At the PBEsol + Landauer transport level, asymmetric coincidence-site-lattice boundary Σ23 (5 -14 3)/(-5 -13 6) in bcc Mo, misoriented by 40.5°, with interstitial C (stability rank 17 (of 82 sites, from the most stable down) by ML interatomic potential, 0.66 solute atoms per nm² of area) (remark: the same calculation in r2SCAN missed its lab check on pure metals' clean boundaries) shows a RA_doped − RA_clean of 0.060 fΩ m², a RA of 0.952 fΩ m², an average reflection probability R for electrons incident from the (5 -14 3) grain of 54.7 %, an average reflection probability R for electrons incident from the (-5 -13 6) grain of 54.2 % and an area-normalized Landauer conductance of 0.5722 ×10¹⁵ S/m².
At the r2SCAN + Landauer transport level, Cl at the Σ7 (21-30)[0001] symmetric tilt grain boundary in hcp Ru (solute in place of Ru, solute density per area 3.28 nm⁻²) (remark: this method missed its lab check on pure metals' clean boundaries; the solute changed the boundary's structure) shows a RA_doped − RA_clean of 0.416 fΩ m², a RA of 0.992 fΩ m², a 1 − T̄ (T̄ = mean electron transmission probability) of 59.2 % and an area-normalized Landauer conductance of 0.5970 ×10¹⁵ S/m².
At the LAK + Landauer transport level, Si in the Σ = 5 (310) symmetric tilt boundary of fcc Cu, tilt axis [001] (solute in place of Cu, solute density per area 4.95 nm⁻²) (remark: the same calculation in r2SCAN missed its lab check on pure metals' clean boundaries; may not be converged) shows a RA_doped − RA_clean of 0.297 fΩ m², a RA of 0.454 fΩ m², a 1 − T̄ (T̄ = mean electron transmission probability) of 34.1 % and an area-normalized Landauer conductance of 0.7514 ×10¹⁵ S/m².
According to PBEsol + Landauer transport, Ti in the Σ = 5 (210) symmetric tilt boundary of fcc Rh, tilt axis [001] (solute in place of Rh, solute density per area 6.19 nm⁻²) (remark: the same calculation in r2SCAN missed its lab check on pure metals' clean boundaries; may not be converged) has a RA_doped − RA_clean of 0.486 fΩ m², a RA of 0.803 fΩ m², a 1 − T̄ (T̄ = mean electron transmission probability) of 65.3 % and an area-normalized Landauer conductance of 0.8128 ×10¹⁵ S/m².
At the PBEsol + Landauer transport level, an O interstitial at the Σ3 (112)[1-10] symmetric tilt grain boundary of CsCl-type NiAl (with 2.49 solute atoms per square nanometre) (remark: the same calculation in r2SCAN missed its lab check on pure metals' clean boundaries) shows a RA_doped − RA_clean of 0.248 fΩ m², a RA of 0.528 fΩ m², a 1 − T̄ (T̄ = mean electron transmission probability) of 35.7 % and an area-normalized Landauer conductance of 0.6754 ×10¹⁵ S/m².
At the PBEsol + Landauer transport level, the Si impurity in the coherent twin boundary (Σ3 [1-10](111) symmetric tilt) of FCC Ir (solute in place of Ir, solute density per area 5.21 nm⁻²) (remark: the same calculation in r2SCAN missed its lab check on pure metals' clean boundaries; may not be converged) shows a RA_doped − RA_clean of 0.373 fΩ m², a RA of 0.469 fΩ m², a 1 − T̄ (T̄ = mean electron transmission probability) of 47.4 % and an area-normalized Landauer conductance of 1.009 ×10¹⁵ S/m².
At the r2SCAN + Landauer transport level, Cu substituting for Al at the Σ5 (210)[001] symmetric tilt grain boundary in L12 Al3Sc (with 0.89 solute atoms per square nanometre) (remark: this method missed its lab check on pure metals' clean boundaries; may not be converged) shows a RA_doped − RA_clean of 0.28 fΩ m², a RA of 1.82 fΩ m², a 1 − T̄ (T̄ = mean electron transmission probability) of 51.1 % and an area-normalized Landauer conductance of 0.2815 ×10¹⁵ S/m².
According to r2SCAN + Landauer transport, Si substituting for Al at the Σ3 (112)[1-10] symmetric tilt grain boundary in CsCl-type RuAl (1.15 solute atoms per nm²) (remark: this method missed its lab check on pure metals' clean boundaries; the solute hardly binds there; the solute's site lies off the boundary plane; may not be converged) has a RA_doped − RA_clean of 0.011 fΩ m², a RA of 0.666 fΩ m², a 1 − T̄ (T̄ = mean electron transmission probability) of 47.6 % and an area-normalized Landauer conductance of 0.7141 ×10¹⁵ S/m².